Calculated properties

Q: What does r²SCAN+rVV10 give for trigonal LiTi₃S₆ (#164)?
A: The minimum site-exchange energy of two unlike atoms is 1.60 eV.

Q: What does HSE06 give for tetragonal ZnBeSe₂ (#122)?
A: The minimum site-exchange energy of two unlike atoms is 0.23 eV.